Computed values

r2SCAN+rVV10 predicts that the etch step (*O)3Si(NH2) + HF(g) + H2O(g) → (*O)2SiF(NH2) + *OH + H2O(g) (HF breaking the Si-O back bond, with H2O as the proton's relay) on α-cristobalite SiO<sub>2</sub>(101) slab terminated by 4.9 single Si–OH groups per nm² of surface (supercell cross-section 1.63 nm²) (remark: this method missed its lab check on barriers; a proton is already shared or passed in the adsorbed state; other bonds change too) has a ΔE‡ relative to the adsorbed reactants of 1.34 eV.